First-principles data

Crystal & Symmetry & System & Method & Energy of formation [eV] \\
\hline
Mn2FeCo5B4 & Cm & neutral Mn-on-Co antisite (site 4 of 5), 36-atom cell, from the pure elements & MACE-MPA-0 (machine-learned potential) & -0.31 \\
PtPdGe$_4$ & R$\bar{3}$m, #166 & neutral antisite germanium on the palladium sublattice (GePd), 24 atoms per supercell, pure elements as reference & r²SCAN & 1.92 \\